{"compound": "Ge/Al0.5625Ga0.4375As0.625P0.375, (110) orientation, at the in-plane lattice constant of GaAs", "method": "HSE06 + spin-orbit coupling", "remark": "this method failed a lab check: barrier for electrons", "ΔE_c (Al0.5625Ga0.4375As0.625P0.375 relative to Ge) [eV]": 0.188}
{"compound": "In0.4375Ga0.5625As/In0.5625Al0.4375As on In0.375Al0.625As(001)", "method": "HSE06 + spin-orbit coupling", "ΔE_c (In0.5625Al0.4375As relative to In0.4375Ga0.5625As) [eV]": 0.403, "ΔE_v (In0.4375Ga0.5625As relative to In0.5625Al0.4375As) [eV]": 0.195, "theoretical band gap E_g of In0.4375Ga0.5625As [eV]": 0.719, "theoretical band gap E_g of In0.5625Al0.4375As [eV]": 1.32}
{"compound": "Mg0.5625Hg0.4375Se/Mg0.5Cd0.5Se, (001) orientation, at the in-plane lattice constant of ZnTe", "method": "HSE06 + spin-orbit coupling", "ΔE_c (Mg0.5Cd0.5Se relative to Mg0.5625Hg0.4375Se) [eV]": 0.523, "ΔE_v (Mg0.5625Hg0.4375Se relative to Mg0.5Cd0.5Se) [eV]": 0.248, "theoretical band gap E_g of Mg0.5625Hg0.4375Se [eV]": 1.54, "theoretical band gap E_g of Mg0.5Cd0.5Se [eV]": 2.31}
{"compound": "Ga0.5In0.5As/Al0.625In0.375As, (001) orientation, at the in-plane lattice constant of In0.375Ga0.625As", "method": "HSE06 + spin-orbit coupling", "ΔE_c (Al0.625In0.375As relative to Ga0.5In0.5As) [eV]": 0.664, "ΔE_v (Ga0.5In0.5As relative to Al0.625In0.375As) [eV]": 0.360, "theoretical band gap E_g of Ga0.5In0.5As [eV]": 0.708, "theoretical band gap E_g of Al0.625In0.375As [eV]": 1.73}
{"compound": "Al0.375In0.625As/In0.4375Al0.5625As0.5Sb0.5, (001) orientation, at the in-plane lattice constant of InP", "method": "HSE06 + spin-orbit coupling", "ΔE_c (In0.4375Al0.5625As0.5Sb0.5 relative to Al0.375In0.625As) [eV]": 0.509, "ΔE_v (Al0.375In0.625As relative to In0.4375Al0.5625As0.5Sb0.5) [eV]": -0.497, "theoretical band gap E_g of Al0.375In0.625As [eV]": 1.15, "theoretical band gap E_g of In0.4375Al0.5625As0.5Sb0.5 [eV]": 1.16}
{"compound": "CdSe/Al0.5In0.5As, (110) orientation, at the in-plane lattice constant of CdS0.5625Se0.4375", "method": "HSE06 + spin-orbit coupling", "remark": "this method failed a lab check: barrier for electrons", "ΔE_c (Al0.5In0.5As relative to CdSe) [eV]": 0.417}
{"compound": "Ge/GaAs, (110) orientation, at the in-plane lattice constant of GaAs", "method": "HSE06 + spin-orbit coupling", "remark": "this method failed a lab check: barrier for electrons", "ΔE_c (GaAs relative to Ge) [eV]": 0.0106, "expt.": "the interface of Ge with GaAs: conduction band offset = 0.27 eV (in size)"}
{"compound": "Si/Ge0.375Si0.625, (001) orientation, at the in-plane lattice constant of Si0.75Ge0.25", "method": "HSE06 + spin-orbit coupling", "ΔE_c (Ge0.375Si0.625 relative to Si) [eV]": 0.284, "ΔE_v (Si relative to Ge0.375Si0.625) [eV]": -0.269, "theoretical band gap E_g of Si [eV]": 0.961, "theoretical band gap E_g of Ge0.375Si0.625 [eV]": 0.976}
{"compound": "In0.25Ga0.75As0.1875Sb0.8125/Al0.6875In0.3125As, (001) orientation, at the in-plane lattice constant of In0.625Al0.375As", "method": "HSE06 + spin-orbit coupling", "ΔE_c (Al0.6875In0.3125As relative to In0.25Ga0.75As0.1875Sb0.8125) [eV]": 0.202, "ΔE_v (In0.25Ga0.75As0.1875Sb0.8125 relative to Al0.6875In0.3125As) [eV]": 1.01, "theoretical band gap E_g of In0.25Ga0.75As0.1875Sb0.8125 [eV]": 0.405, "theoretical band gap E_g of Al0.6875In0.3125As [eV]": 1.62}
{"compound": "NaSbO3/PbSn0.5Ti0.5O3 on SrTiO3(001)", "method": "a dielectric-dependent hybrid + spin-orbit coupling", "remark": "this method failed a lab check: barrier for electrons", "ΔE_c (PbSn0.5Ti0.5O3 relative to NaSbO3) [eV]": 1.45}
{"compound": "In0.5Al0.1875Ga0.3125As/InP0.375As0.625, (001) orientation, at the in-plane lattice constant of InP", "method": "HSE06 + spin-orbit coupling", "ΔE_c (InP0.375As0.625 relative to In0.5Al0.1875Ga0.3125As) [eV]": -0.187, "ΔE_v (In0.5Al0.1875Ga0.3125As relative to InP0.375As0.625) [eV]": -0.0467, "theoretical band gap E_g of In0.5Al0.1875Ga0.3125As [eV]": 0.931, "theoretical band gap E_g of InP0.375As0.625 [eV]": 0.697}
{"compound": "In0.4375Ga0.5625Sb/AlSb on In0.125Al0.875Sb(001)", "method": "HSE06 + spin-orbit coupling", "ΔE_c (AlSb relative to In0.4375Ga0.5625Sb) [eV]": 0.674, "ΔE_v (In0.4375Ga0.5625Sb relative to AlSb) [eV]": 0.509, "theoretical band gap E_g of In0.4375Ga0.5625Sb [eV]": 0.279, "theoretical band gap E_g of AlSb [eV]": 1.46}
{"compound": "In0.5625Ga0.4375As0.875P0.125/Al0.9375In0.0625As, (001) orientation, at the in-plane lattice constant of InP", "method": "HSE06 + spin-orbit coupling", "ΔE_c (Al0.9375In0.0625As relative to In0.5625Ga0.4375As0.875P0.125) [eV]": 0.638, "ΔE_v (In0.5625Ga0.4375As0.875P0.125 relative to Al0.9375In0.0625As) [eV]": 0.315, "theoretical band gap E_g of In0.5625Ga0.4375As0.875P0.125 [eV]": 0.707, "theoretical band gap E_g of Al0.9375In0.0625As [eV]": 1.66}
{"compound": "In0.9375Ga0.0625As/AlAs on In0.46Al0.54As(001)", "method": "HSE06 + spin-orbit coupling", "ΔE_c (AlAs relative to In0.9375Ga0.0625As) [eV]": 0.785, "ΔE_v (In0.9375Ga0.0625As relative to AlAs) [eV]": 0.547, "theoretical band gap E_g of In0.9375Ga0.0625As [eV]": 0.348, "theoretical band gap E_g of AlAs [eV]": 1.68}
{"compound": "Al0.0625Ga0.9375As0.5625Sb0.4375/GaSb0.5As0.5, (001) orientation, at the in-plane lattice constant of InP", "method": "HSE06 + spin-orbit coupling", "ΔE_c (GaSb0.5As0.5 relative to Al0.0625Ga0.9375As0.5625Sb0.4375) [eV]": 0.0154, "ΔE_v (Al0.0625Ga0.9375As0.5625Sb0.4375 relative to GaSb0.5As0.5) [eV]": -0.0384, "theoretical band gap E_g of Al0.0625Ga0.9375As0.5625Sb0.4375 [eV]": 0.764, "theoretical band gap E_g of GaSb0.5As0.5 [eV]": 0.741}
{"compound": "PbTiO3/NaSbO3, (001) orientation, at the in-plane lattice constant of CaTiO3", "method": "a dielectric-dependent hybrid + spin-orbit coupling", "remark": "this method failed a lab check: barrier for electrons", "ΔE_c (NaSbO3 relative to PbTiO3) [eV]": -0.649}
{"compound": "Sn0.0625Ge0.9375/Ge0.6875Si0.3125, (001) orientation, at the in-plane lattice constant of Si0.375Ge0.625", "method": "HSE06 + spin-orbit coupling", "ΔE_c (Ge0.6875Si0.3125 relative to Sn0.0625Ge0.9375) [eV]": -0.0112, "ΔE_v (Sn0.0625Ge0.9375 relative to Ge0.6875Si0.3125) [eV]": 0.455, "theoretical band gap E_g of Sn0.0625Ge0.9375 [eV]": 0.500, "theoretical band gap E_g of Ge0.6875Si0.3125 [eV]": 0.944}
{"compound": "Ga0.6875In0.3125As/In0.5Ga0.5As0.5P0.5, (001) orientation, at the in-plane lattice constant of In0.25Al0.75As", "method": "HSE06 + spin-orbit coupling", "ΔE_c (In0.5Ga0.5As0.5P0.5 relative to Ga0.6875In0.3125As) [eV]": 0.228, "ΔE_v (Ga0.6875In0.3125As relative to In0.5Ga0.5As0.5P0.5) [eV]": 0.223, "theoretical band gap E_g of Ga0.6875In0.3125As [eV]": 0.801, "theoretical band gap E_g of In0.5Ga0.5As0.5P0.5 [eV]": 1.25}
{"compound": "GaSb0.4375As0.5625/In0.5625Al0.125Ga0.3125As, (001) orientation, at the in-plane lattice constant of InP", "method": "HSE06 + spin-orbit coupling", "ΔE_c (In0.5625Al0.125Ga0.3125As relative to GaSb0.4375As0.5625) [eV]": -0.325, "ΔE_v (GaSb0.4375As0.5625 relative to In0.5625Al0.125Ga0.3125As) [eV]": 0.405, "theoretical band gap E_g of GaSb0.4375As0.5625 [eV]": 0.690, "theoretical band gap E_g of In0.5625Al0.125Ga0.3125As [eV]": 0.771}
{"compound": "NaSbO3/BiAlO3, (001) orientation, at the in-plane lattice constant of CaTiO3", "method": "a dielectric-dependent hybrid + spin-orbit coupling", "remark": "this method failed a lab check: barrier for electrons", "ΔE_c (BiAlO3 relative to NaSbO3) [eV]": 0.624}
{"compound": "Ga0.875In0.125As/In0.1875Al0.5625Ga0.25As, (001) orientation, at the in-plane lattice constant of GaAs", "method": "HSE06 + spin-orbit coupling", "ΔE_c (In0.1875Al0.5625Ga0.25As relative to Ga0.875In0.125As) [eV]": 0.454, "ΔE_v (Ga0.875In0.125As relative to In0.1875Al0.5625Ga0.25As) [eV]": 0.300, "theoretical band gap E_g of Ga0.875In0.125As [eV]": 1.09, "theoretical band gap E_g of In0.1875Al0.5625Ga0.25As [eV]": 1.84}
{"compound": "Al0.1875In0.8125As/In0.6875Al0.3125As0.75Sb0.25, (001) orientation, at the in-plane lattice constant of In0.875Al0.125As", "method": "HSE06 + spin-orbit coupling", "ΔE_c (In0.6875Al0.3125As0.75Sb0.25 relative to Al0.1875In0.8125As) [eV]": 0.221, "ΔE_v (Al0.1875In0.8125As relative to In0.6875Al0.3125As0.75Sb0.25) [eV]": -0.227, "theoretical band gap E_g of Al0.1875In0.8125As [eV]": 0.676, "theoretical band gap E_g of In0.6875Al0.3125As0.75Sb0.25 [eV]": 0.670}
{"compound": "Al0.125In0.875As/In0.625Al0.375As0.6875Sb0.3125, (001) orientation, at the in-plane lattice constant of Al0.125In0.875As", "method": "HSE06 + spin-orbit coupling", "ΔE_c (In0.625Al0.375As0.6875Sb0.3125 relative to Al0.125In0.875As) [eV]": 0.437, "ΔE_v (Al0.125In0.875As relative to In0.625Al0.375As0.6875Sb0.3125) [eV]": -0.212, "theoretical band gap E_g of Al0.125In0.875As [eV]": 0.567, "theoretical band gap E_g of In0.625Al0.375As0.6875Sb0.3125 [eV]": 0.791}
{"compound": "In0.375Ga0.625As0.375Sb0.625/Ga0.25Al0.75Sb, (001) orientation, at the in-plane lattice constant of GaSb", "method": "HSE06 + spin-orbit coupling", "ΔE_c (Ga0.25Al0.75Sb relative to In0.375Ga0.625As0.375Sb0.625) [eV]": 0.899, "ΔE_v (In0.375Ga0.625As0.375Sb0.625 relative to Ga0.25Al0.75Sb) [eV]": 0.167, "theoretical band gap E_g of In0.375Ga0.625As0.375Sb0.625 [eV]": 0.284, "theoretical band gap E_g of Ga0.25Al0.75Sb [eV]": 1.35}
{"compound": "Zn0.9375Cd0.0625S0.25Se0.75/Al0.75In0.25P, (110) orientation, at the in-plane lattice constant of Ge", "method": "HSE06 + spin-orbit coupling", "remark": "this method failed a lab check: barrier for electrons", "ΔE_c (Al0.75In0.25P relative to Zn0.9375Cd0.0625S0.25Se0.75) [eV]": 0.128}
{"compound": "CdSe/Cd0.625Mg0.375Se0.6875Te0.3125, (001) orientation, at the in-plane lattice constant of Zn0.125Cd0.875Se", "method": "HSE06 + spin-orbit coupling", "ΔE_c (Cd0.625Mg0.375Se0.6875Te0.3125 relative to CdSe) [eV]": 0.528, "ΔE_v (CdSe relative to Cd0.625Mg0.375Se0.6875Te0.3125) [eV]": -0.220, "theoretical band gap E_g of CdSe [eV]": 1.37, "theoretical band gap E_g of Cd0.625Mg0.375Se0.6875Te0.3125 [eV]": 1.68}
{"compound": "GaSb0.5As0.5/AlAs, (110) orientation, at the in-plane lattice constant of In0.048Ga0.952As", "method": "HSE06 + spin-orbit coupling", "ΔE_c (AlAs relative to GaSb0.5As0.5) [eV]": 0.0537, "ΔE_v (GaSb0.5As0.5 relative to AlAs) [eV]": 1.28, "theoretical band gap E_g of GaSb0.5As0.5 [eV]": 0.653, "theoretical band gap E_g of AlAs [eV]": 1.99}
{"compound": "Ga0.125In0.875As/Al0.5In0.5As, (110) orientation, at the in-plane lattice constant of In0.375Al0.625As", "method": "HSE06 + spin-orbit coupling", "ΔE_c (Al0.5In0.5As relative to Ga0.125In0.875As) [eV]": 0.654, "ΔE_v (Ga0.125In0.875As relative to Al0.5In0.5As) [eV]": 0.410, "theoretical band gap E_g of Ga0.125In0.875As [eV]": 0.418, "theoretical band gap E_g of Al0.5In0.5As [eV]": 1.48}
{"compound": "In0.5Ga0.5As0.9375Sb0.0625/InAs, (001) orientation, at the in-plane lattice constant of InP", "method": "HSE06 + spin-orbit coupling", "ΔE_c (InAs relative to In0.5Ga0.5As0.9375Sb0.0625) [eV]": -0.186, "ΔE_v (In0.5Ga0.5As0.9375Sb0.0625 relative to InAs) [eV]": -0.0577, "theoretical band gap E_g of In0.5Ga0.5As0.9375Sb0.0625 [eV]": 0.562, "theoretical band gap E_g of InAs [eV]": 0.319}
{"compound": "Ge0.875Si0.125/GaSb0.5P0.5, (110) orientation, at the in-plane lattice constant of In0.25Ga0.75As", "method": "HSE06 + spin-orbit coupling", "remark": "this method failed a lab check: barrier for electrons", "ΔE_c (GaSb0.5P0.5 relative to Ge0.875Si0.125) [eV]": 0.597}
{"compound": "Ga0.625In0.375As/In0.5Al0.5As0.0625P0.9375, (001) orientation, at the in-plane lattice constant of Ga0.625In0.375As", "method": "HSE06 + spin-orbit coupling", "ΔE_c (In0.5Al0.5As0.0625P0.9375 relative to Ga0.625In0.375As) [eV]": 0.581, "ΔE_v (Ga0.625In0.375As relative to In0.5Al0.5As0.0625P0.9375) [eV]": 0.607, "theoretical band gap E_g of Ga0.625In0.375As [eV]": 0.743, "theoretical band gap E_g of In0.5Al0.5As0.0625P0.9375 [eV]": 1.93}
{"compound": "Ga0.375In0.625As/GaSb0.9375As0.0625, (110) orientation, at the in-plane lattice constant of InP", "method": "HSE06 + spin-orbit coupling", "ΔE_c (GaSb0.9375As0.0625 relative to Ga0.375In0.625As) [eV]": 0.678, "ΔE_v (Ga0.375In0.625As relative to GaSb0.9375As0.0625) [eV]": -0.803, "theoretical band gap E_g of Ga0.375In0.625As [eV]": 0.553, "theoretical band gap E_g of GaSb0.9375As0.0625 [eV]": 0.428}